## zinc-blende GeSi (F-43m), interstitial Cu, ordered model, charge +1
r²SCAN results
radial distance R of the 4 nearest Si atoms from Cu: 2.46 Å
radial distance R of the 6 nearest Ge atoms from Cu: 2.81 Å

## 4H-silicon carbide, Cu-for-C substitution, 4H, C(k) site, neutral charge state, 3 unpaired electrons
HSE06 results
remark: its small supercell probably lowers the symmetry; from a small supercell, whose images affect the defect strongly
radial distance R of the 4 nearest Si atoms from Cu: 2.11 Å
Cu–Si bond-stretching stiffness for each of the 4 Si atoms closest to Cu: 12.9 eV/Å²